Within r²SCAN, BaSrTiO4 (space group I4mm) is found to have a mean on site force constant (Ba) of 137 N/m, a mean on site force constant (Sr) of 99 N/m, a mean on site force constant (Ti) of 303 N/m and a mean on site force constant (O) of 147 N/m.
AlTa<sub>3</sub>(PO<sub>4</sub>)<sub>6</sub> (space group R3) was studied in r²SCAN, where its mean on site force constant (Al) equals 292 N/m, its mean on site force constant (Ta) equals 611 N/m, its mean on site force constant (P) equals 1030 N/m and its mean on site force constant (O) equals 381 N/m.
SrAlON (space group Pca2<sub>1</sub>) was studied in r²SCAN, where its mean on site force constant (Sr) equals 116 N/m, its mean on site force constant (Al) equals 373 N/m, its mean on site force constant (O) equals 136 N/m and its mean on site force constant (N) equals 316 N/m.
Within r²SCAN, Pt<sub>5</sub>TlSi (space group P4/mmm) is found to have a mean on site force constant (Pt) of 146 N/m, a mean on site force constant (Tl) of 132 N/m and a mean on site force constant (Si) of 189 N/m.